crystal & symmetry & case & theory & remark & result \\
\hline
Ti$_2$CuAl & Pmmm & neutral vacancy on the Cu sublattice, 32-atom supercell, referenced to the pure elements & PBEsol & - & formation energy 2.15 eV \\
Hf$_3$Nb$_5$C$_7$N & Amm2 & - & r²SCAN & doubtful: the cell and its end members may not have kept one structure & energy relative to the composition-weighted average of Hf$_3$Nb$_5$N$_8$ and Hf$_3$Nb$_5$C$_8$ in their Amm2 forms -31.54 meV/atom \\